DFT results

With LDA on r²SCAN+rVV10 geometries, we obtain for a vacuum-separated HfO$_{2}$ (111) slab containing 5 cation planes and constructed from the non-centrosymmetric orthorhombic structure (space group Pca2_1) (polar along c, each face carrying 3 HCl per 45 Å² surface cell) (remark: not checked against measurements; includes the effect of the field from its faces' net charge) an excess energy per surface area (mean of both faces, relative to the crystal and free HCl at 0 K) of -0.147 J/m², an energy relative to the bulk monoclinic (P21/c) phase and free HCl at 0 K of 7.5 meV per cation and an energy change from the bare film (per HCl taken up, negative if favorable) of -1.696 eV.
Calculations on a free-standing (011) film of 8 cation layers cut from polar orthorhombic (Pca21) ZrO2 (polar axis c, with 3 NH3 taken up on each face per 38 Å² cell) with r²SCAN+rVV10 (remark: not checked against measurements; includes the effect of the field from its faces' net charge; it may have no barrier to the lower form; only metastable) yield an excess energy per surface area (mean of both faces, relative to the crystal and free NH3 at 0 K) of 0.545 J/m², an energy relative to the bulk monoclinic (P21/c) phase and free NH3 at 0 K of 195.6 meV per cation and an energy above the lowest structure found for this film of 23 meV per cation.
With HSE06 on r²SCAN+rVV10 geometries, we obtain for a vacuum-separated Hf$_{0.5}$Zr$_{0.5}$O$_{2}$ (100) slab containing 3 cation planes and constructed from the non-centrosymmetric orthorhombic structure (space group Pca2_1) (bulk polarization along c, layer-by-layer Hf/Zr ordering, no adsorbates, face labels follow the as-cut polarization) (remark: not checked against measurements; the film left that phase as it relaxed, and what it became depends on the search) an excess energy per surface area (mean of both faces, relative to the crystal) of 1.334 J/m², an energy relative to the bulk monoclinic (P21/c) phase of 774.1 meV per cation and a vacuum level at the polarization's positive face minus that at its negative face of 0.00 eV.